Simulation summary

## second transition state (TS2) on the pathway in which HF$_{2}$⁻ attacks GeF$_{3}$-SnH$_{3}$ (a cluster representing GeSn) in water and breaks its Ge–Sn bond, 3 further explicit waters, etchant at 1 mol/L, associative path; at this point: Ge-F forms and H transfer
ωB97M-V/SMD//B3LYP-D4 results
Wiberg bond order between the central Ge and the leaving Sn: 0.87
central Ge atomic charge (IAO): 1.40 e
leaving Sn atom charge (IAO): 0.55 e
Wiberg bond order of the Ge–F bond being formed: 0.16

## transition state in the aqueous oxidation of the Ge-Sn bond of GeH3-SnH3 (a cluster model of GeSn) by peracetic acid, 3 further explicit waters, etchant at 1 mol/L, one-step oxidation; at this point: Ge-O forms, Sn-O forms, Ge-Sn breaks and O-O breaks
ωB97M-V/SMD//B3LYP-D4 results
remark: probably too high, as this functional overestimates saddles with a long O-O bond
Wiberg bond order between the central Ge and the leaving Sn: 0.69
central Ge atomic charge (IAO): 0.26 e
leaving Sn atom charge (IAO): 0.67 e
Wiberg bond order of the Ge–O bond being formed: 0.23

## second transition state of water attack on the GeSn model cluster GeF$_{3}$-SnH$_{3}$ in aqueous solution (Ge–Sn cleavage pathway), 3 further explicit waters, in pure water, associative path; at this point: Ge-Sn breaks and 2 H transfers
ωB97M-V/SMD//B3LYP-D4 results
Wiberg bond order between the central Ge and the leaving Sn: 0.07
central Ge atomic charge (IAO): 1.88 e
leaving Sn atom charge (IAO): -0.09 e

## intermediate species in Ge–Sn bond rupture via F⁻ attack on GeH$_{2}$(OH)-SnH$_{3}$ (a molecular model of GeSn) in aqueous medium, 3 further explicit waters, etchant at 1 mol/L, direct path with no adduct; at this point: with the bond broken and a new group on the center
ωB97M-V/SMD//B3LYP-D4 results
Wiberg bond order between the central Ge and the leaving Sn: 0.10
central Ge atomic charge (IAO): 1.13 e
leaving Sn atom charge (IAO): 0.02 e
Wiberg bond order of the new Ge–F bond: 0.48

## second transition state (TS2) on the pathway in which HF$_{2}$⁻ attacks Ge(OH)$_{3}$-SnH$_{3}$ (a cluster representing GeSn) in water and breaks its Ge–Sn bond, 3 further explicit waters, etchant at 1 mol/L, associative path; at this point: Ge-Sn breaks
ωB97M-V/SMD//B3LYP-D4 results
Wiberg bond order between the central Ge and the leaving Sn: 0.08
central Ge atomic charge (IAO): 1.81 e
leaving Sn atom charge (IAO): -0.18 e